{"compound": "HfWCo2", "space_group": "P4/mmm", "method": "GGA-PBE", "density of states within about 0.2 eV of the Fermi level [states/eV per atom]": 0.946, "mean Fermi velocity [10⁵ m/s]": 3.022}
{"compound": "Pt (platinum)", "method": "DFT-LDA", "density of states within about 0.2 eV of the Fermi level [states/eV per atom]": 1.789, "mean Fermi velocity [10⁵ m/s]": 4.314}
{"compound": "NiFe", "space_group": "R-3m", "method": "DFT-LDA", "density of states within about 0.2 eV of the Fermi level [states/eV per atom]": 1.169, "mean Fermi velocity [10⁵ m/s]": 3.098, "spin polarisation near the Fermi level [%]": -23.27, "largest spin moment on one atom [μB]": 2.185, "observed": "Fe0.5Ni0.5 (alloy, Fm-3m): ordered moment = 2.6 μB (for Fe, neutron diffraction and magnetometry)"}
{"compound": "Hf2Au", "space_group": "I4/mmm", "system": "+1.5% biaxial strain in the (001) plane", "method": "optB88-vdW", "density of states within about 0.2 eV of the Fermi level [states/eV per atom]": 0.425, "mean Fermi velocity [10⁵ m/s]": 4.264, "energy relative to the unstrained cell [meV/atom]": 4.217, "mean in-plane stress, positive in tension [GPa]": 2.175}